Relaxed structures from a DFT study of the aqueous cleavage of the Sn-O bond of Sn(OH)3-OGa(OH)2(H2O) (a cluster model of an oxide of In, Ga, Zn or Sn, such as IGZO or ITO) by HF2⁻; 3 further explicit waters

They can include metastable forms and fragments. Learned potentials proposed many of the starting structures.

The reactants' complex (2 F, 1 Ga, 14 H, 10 O and 1 Sn atoms, charge -1, singlet), relaxed in B3LYP-D4 in a continuum of water:
28
pbc="F F F"
O -1.322 -2.563 -0.552
Ga -1.809 -0.551 -0.82
O -2.768 -0.958 -2.334
O -2.41 -0.498 0.95
O 0.088 -0.222 -0.936
Sn 1.471 -0.275 0.748
O 2.986 -0.937 -0.434
O 0.704 -2.169 0.991
O -0.222 0.549 1.913
F -0.604 2.717 0.648
F 3.052 2.031 -1.749
O -2.143 1.501 -0.916
O 1.849 1.724 0.272
O 2.466 -0.24 2.522
H -1.023 -2.998 -1.367
H -3.179 -0.171 -2.72
H 0.587 -2.394 1.927
H 2.492 1.916 -0.85
H 3.283 -0.233 -1.033
H -1.084 0.066 1.694
H -2.591 -1.389 1.283
H -2.031 1.872 -1.805
H -1.52 2.035 -0.301
H 3.368 -0.574 2.397
H 1.01 2.247 0.302
H -0.402 1.477 1.552
H 0.271 0.576 -1.457
H -0.518 -2.539 0.074
